{"formula": "Hf3GeO8", "sg": "No. 215", "case": "Al_Ge center", "xc": "HSE06", "E(+/-) - E_VBM [eV]": 1.07, "E_CBM - E(+/-) [eV]": 5.03}
{"formula": "K3O(NO2)", "sg": "No. 108", "case": "(310) facet, K termination above K2O2, from the bulk band edges", "xc": "r²SCAN", "electron affinity χ [eV]": 1.9}
{"formula": "wurtzite aluminium nitride", "sg": "No. 186", "case": "Na_Al center, growth conditions most conducive to defect formation", "xc": "r²SCAN with HSE06 band edges", "remark": "further charges may be stable", "formation energy with the Fermi level at midgap [eV]": 3.39}
{"formula": "CsBr", "case": "Br migration by the vacancy mechanism, CsCl-type, charge +1", "xc": "CCSD(T) embedded in RPA+", "remark": "not checked against measurements", "migration energy for a nearest-neighbour jump of 4.33 Å [eV]": 0.33}
{"formula": "Sr3Sc2O6", "sg": "I4/mmm", "case": "neutral Sc vacancy, Sc-rich", "xc": "r²SCAN", "defect formation energy [eV]": 12.2}
{"formula": "zincblende gallium(III) arsenide", "sg": "No. 216", "case": "Mg_Ga center", "xc": "r²SCAN with HSE06 band edges", "E(0/-) - E_VBM [eV]": 0.03, "E_CBM - E(0/-) [eV]": 1.32, "lab value": "GaAs (zincblende, F-43m): defect level above the valence band 0.028 eV (for Mg, acceptor)"}
{"formula": "BaSrCu2O4", "sg": "No. 38", "case": "(001) facet, O termination above Sr, from the bulk band edges", "xc": "HSE06", "VBM depth below vacuum [eV]": 4.5}
{"formula": "InAsS3", "sg": "No. 62", "case": "S_In center, growth conditions most conducive to defect formation", "xc": "r²SCAN+rVV10 with HSE06 band edges", "remark": "further charges may be stable", "defect formation energy at the valence band maximum (q = +1) [eV]": -0.06, "defect formation energy at the valence band maximum (q = -1) [eV]": 2.27}
{"formula": "BaFe2(SeO3)4", "sg": "No. 13", "case": "(001) facet, O (out of SeO) termination above half a layer of Ba, Se (out of SeO) and O, from the bulk band edges", "xc": "r²SCAN+U", "electron affinity χ [eV]": 4.0}
{"formula": "Ca2MnTa2O8", "sg": "No. 15", "case": "(110) facet, CaO termination above O, from the bulk band edges", "xc": "HSE06", "VBM depth below vacuum [eV]": 4.5}
{"formula": "Mn2Ge", "sg": "No. 194", "case": "dilute As dopant", "xc": "r²SCAN", "remark": "it replaces Ge", "ΔH_soln (at solute saturation) [eV]": 0.50, "ΔV on adding the solute [Å³ per solute atom]": 1.4}
{"formula": "Hf3ZrO8", "sg": "No. 2", "case": "F_O center, 2i Wyckoff site with reduced coordinates (0.43, 0.35, 0.83)", "xc": "r²SCAN with HSE06 band edges", "remark": "further charges may be stable", "emission bandwidth at 300 K for hole capture by a center of charge 0 [eV]": 0.59}
{"formula": "CuAuSe4", "sg": "No. 11", "case": "O_Se center, 4f (0.1, 0.5, 0.31), growth limit minimizing the defect's ΔHf", "xc": "r²SCAN with HSE06 band edges", "formation energy with the Fermi level at midgap [eV]": 1.23}
{"formula": "LaSeF", "sg": "P63/mmc", "case": "Se vacancy", "xc": "HSE06", "remark": "further charges may be stable", "E(2+/+) - E_VBM [eV]": 2.53, "E_CBM - E(2+/+) [eV]": 0.10}
{"formula": "diamond (carbon)", "case": "B_C–Al_C pair", "xc": "r²SCAN", "lowest calculated energy vs. the NN pair (charge -2, separation 2.52 Å) [eV]": -2.36, "lowest calculated energy vs. the NN pair (charge -2, separation 2.95 Å) [eV]": -2.49, "lowest calculated energy vs. the NN pair (charge -2, separation 3.56 Å) [eV]": -2.51}
{"formula": "RuP3O9", "sg": "No. 2", "xc": "r²SCAN", "E_form [eV atom⁻¹]": -2.0}
{"formula": "SrMgF4", "sg": "Cmcm", "case": "(001) surface, ending in half a plane of F over SrMgF, from the bulk band edges", "xc": "r²SCAN", "VBM depth below vacuum [eV]": 8.5}
{"formula": "LaOS", "sg": "No. 64", "case": "F_O center, growth conditions most conducive to defect formation", "xc": "r²SCAN with HSE06 band edges", "remark": "further charges may be stable", "formation energy with the Fermi level at midgap [eV]": 1.19}
{"formula": "SmCoIn5", "sg": "No. 123", "case": "(001) facet, 2 In termination above Co", "xc": "r²SCAN", "work function Φ [eV]": 4.0}
{"formula": "sellaite (magnesium difluoride)", "case": "O_F center", "xc": "r²SCAN with HSE06 band edges", "emission bandwidth at 300 K for hole capture by a center of charge -1 [eV]": 0.85}
{"formula": "SrPdSn3", "sg": "No. 107", "case": "dilute Al dopant", "xc": "r²SCAN", "remark": "it replaces Sn; with a chemical potential of -0.09 eV for the replaced atom", "heat of solution ΔH_sol from the pure element [eV]": -0.09}
{"formula": "Ba7SrPd3", "sg": "No. 8", "case": "(110) facet, Pd termination above BaSr", "xc": "r²SCAN+rVV10", "work function Φ [eV]": 3.0}
{"formula": "MnxFe1−xCoP (x = 0.75)", "sg": "No. 62", "case": "statistically disordered mixed crystal", "xc": "r²SCAN", "E_form [eV atom⁻¹]": -0.6}
{"formula": "La3YO6", "sg": "R-3", "case": "O vacancy, site 18f at 0.03 0.21 0.41", "xc": "r²SCAN with HSE06 band edges", "remark": "further charges may be stable", "zero-phonon line for hole capture in charge state +1 [eV]": 2.94, "Franck-Condon shift dFC for capture of a hole by a center of charge +1 [eV]": 0.73, "mean phonon energy ħω for hole capture at q = +1 [meV]": 49, "lower bound on the electron–phonon coupling strength (Huang–Rhys S) for hole capture at defect charge +1": 15.0, "classical hole capture barrier (q = +1) [eV]": 1.69, "PL peak position for radiative hole capture by the +1 charge state [eV]": 2.22}
{"formula": "Zn2SnSiN4", "sg": "No. 31", "case": "Sn_Zn center, equilibrated with the crystal's decomposition phases", "xc": "r²SCAN with HSE06 band edges", "remark": "further charges may be stable", "formation energy with the Fermi level at midgap [eV]": 0.98}
{"formula": "YAuGe", "sg": "No. 186", "case": "(10-10) facet, AuGe termination above 2 Y", "xc": "r²SCAN", "Δz of surface Au (positive away from the slab center) [angstrom]": -0.15, "Δz of surface Ge (positive away from the slab center) [angstrom]": 0.01}
{"formula": "LaMgPd2Ge2", "sg": "P-3m1", "case": "(0001) surface, ending in Ge over Pd", "xc": "r²SCAN", "work function Φ [eV]": 4.9}
{"formula": "SrS2 (strontium disulfide)", "sg": "No. 140", "case": "(112) facet, S termination above Sr2S2, from the bulk band edges", "xc": "HSE06", "electron affinity χ [eV]": 2.0}
{"formula": "Sr3P14", "sg": "No. 14", "case": "(010) facet, half a layer of SrP2 termination above P, from the bulk band edges", "xc": "HSE06", "electron affinity χ [eV]": 2.2}
{"formula": "hexagonal gallium(III) nitride", "case": "Ge_Ga–F_N pair", "xc": "r²SCAN", "association energy (F_N (q = +2) + Ge_Ga (q = +1) ⇌ (F_N–Ge_Ga) (q = +3), isolated defects minus complex) [eV]": -1.48, "association energy (F_N (q = 0) + Ge_Ga (q = +1) ⇌ (F_N–Ge_Ga) (q = +1), isolated defects minus complex) [eV]": 0.98}
{"formula": "titanite-type CaAlSiO4F", "case": "Ti_Al center", "xc": "r²SCAN with HSE06 band edges", "E(+/0) - E_VBM [eV]": 3.73, "E_CBM - E(+/0) [eV]": 3.53, "E(0/-) - E_VBM [eV]": 5.97, "E_CBM - E(0/-) [eV]": 1.29, "E(-/2-) - E_VBM [eV]": 7.09, "E_CBM - E(-/2-) [eV]": 0.18}
{"formula": "BaAu2S2", "sg": "No. 141", "case": "(103) facet, half a layer of Au termination above S, from the bulk band edges", "xc": "HSE06", "electron affinity χ [eV]": 2.9}